Calculated properties

crystal & space group & functional & electronic DOS in a window of about ±0.4 eV centered on the Fermi energy [states/eV per atom] \\
\hline
orthorhombic MoGeSi & Pmc2$_{1}$ & SCAN & 0.096 \\